- InC (space group No. 225): DFT (PBEsol) density of states within about 0.2 eV of the Fermi level 0.506 states/eV per atom, mean Fermi velocity 7.995 10⁵ m/s, shear modulus (Hill average) 64.70 GPa, Young's modulus (Hill average) 168.8 GPa, elastic constant C11 248.1 GPa, elastic constant C12 92.09 GPa
- HfPd (space group No. 63): DFT (r2SCAN) density of states within about 0.2 eV of the Fermi level 0.552 states/eV per atom, mean Fermi velocity 3.483 10⁵ m/s, melting point 1519 K
- PbSnSbBi (space group No. 160), 1.5 GPa: WC density of states within about 0.2 eV of the Fermi level 0.584 states/eV per atom
- Re₂S₂SeTe (space group No. 156): rev-vdW-DF2 density of states within about 0.2 eV of the Fermi level 0.804 states/eV per atom
- MoN (space group P63/mmc), -2% biaxial strain in the (0001) plane: LDA (VWN) density of states within about 0.2 eV of the Fermi level 0.384 states/eV per atom
- YP (space group No. 225): DFT (PBE) density of states within about 0.2 eV of the Fermi level 0.105 states/eV per atom
- cubic BaFeO₃ (space group No. 221), (001) plane strained biaxially by +1%: PW91 density of states within about 0.2 eV of the Fermi level 0.231 states/eV per atom, spin polarisation near the Fermi level -22.22 %, largest spin moment on one atom 2.819 μB
- AuIn₄ (space group No. 68), +3% shear deformation between [001] and [010]: PW91 density of states within about 0.2 eV of the Fermi level 0.389 states/eV per atom
- AgCuAl₃ (space group No. 8), ε_[100] = +1.6%, uniaxial: RPBE+D3 density of states within about 0.2 eV of the Fermi level 0.326 states/eV per atom
- CdMnO₂ (space group No. 166), (0001) plane strained biaxially by -2.4%: DFT (r2SCAN) (remark: doubtful) density of states within about 0.2 eV of the Fermi level 0.087 states/eV per atom, spin polarisation near the Fermi level 86.81 %
- HfTiB2 (space group Pmc21), +2% uniaxial strain along [100]: DFT (PBEsol) density of states within about 0.2 eV of the Fermi level 0.502 states/eV per atom, energy relative to the unstrained cell 6.618 meV/atom, uniaxial stress, positive in tension 9.063 GPa
- Ta₃Mo₅ (space group No. 47): DFT (PBEsol) density of states within about 0.2 eV of the Fermi level 0.536 states/eV per atom
- LiNbNCl (space group No. 187): DFT (LDA) density of states within about 0.2 eV of the Fermi level 0.553 states/eV per atom
- Gd2CuO4 (space group I4/mmm): WC (remark: doubtful) density of states within about 0.2 eV of the Fermi level 0.107 states/eV per atom, spin polarisation near the Fermi level 8.45 %
- TiNbO₄ (space group No. 44): LAK density of states within about 0.2 eV of the Fermi level 0.489 states/eV per atom, spin polarisation near the Fermi level 93.24 %, largest spin moment on one atom 0.505 μB
- Fe₄Co₃Ni (space group No. 123): PW91 density of states within about 0.2 eV of the Fermi level 1.045 states/eV per atom, spin polarisation near the Fermi level -71.76 %, largest spin moment on one atom 2.760 μB